Computed values

LC-ωPBE-D3(BJ)/SMD//B3LYP-D4 with no outer waters and a literature proton hydration energy gives the aqueous equilibrium [Ce(NH2OH)(H2O)7]³⁺ ⇌ [Ce(NH2O)(H2O)6]²⁺ + H2O + H⁺ (ligand, in any protonation state: hydroxylamine) (remark: the same calculation in ωB97M-V/SMD missed its lab check; the method's mean absolute error on like measurements is 4.1 log units) a pKa at 25 °C of 5.9.

r2SCAN-D4//ωB97X-D3(BJ) gives gaseous Nb(NMe2)⁺ (quartet, cation of: (dimethylamido)niobium) (remark: the doublet is spin-contaminated, so the true gap may differ much) an electronic energy of the doublet relative to the quartet of 0.52 eV.

HSE06 on r2SCAN geometries gives a Ga atom (neighbours O at 1.86, 1.92, 1.95, 1.99 and 2.02 Å; nearest metal Ga at 2.83 Å; 2.03 Å from the defect) at an O vacancy (charge +1; the missing O was bonded to 3 Ga; nearest metals Ga at 1.7 Å, Ga at 2.0 Å, Ga at 2.1 Å, Ga at 2.8 Å and Ga at 3.4 Å) in amorphous In-Ga-Zn oxide (In:Ga:Zn = 1:4:1) (remark: not checked against measurements; a learned potential made the glass; this method's Ga and In couplings were 30 to 70% too small in two measured radicals; the isotropic part lacks core polarization; this form is never the stable one in HSE06) an isotropic ⁶⁹Ga hyperfine coupling of 82.0 MHz, a principal ⁶⁹Ga hyperfine value (smallest in size) of 73.0 MHz, a principal ⁶⁹Ga hyperfine value (middle in size) of 74.0 MHz and a principal ⁶⁹Ga hyperfine value (largest in size) of 100 MHz.

a collision-limit estimate on PBE0-D3(BJ) gives the gas-phase reaction V(NtBu)(OEt)3 → V(NtBu)(OEt)2 + OEt (remark: not checked against measurements) a log10 of an upper bound on the high-pressure rate constant in s⁻¹ (200 °C) of -15.0, a log10 of an upper bound on the high-pressure rate constant in s⁻¹ (300 °C) of -8.5 and a log10 of an upper bound on the high-pressure rate constant in s⁻¹ (400 °C) of -4.0.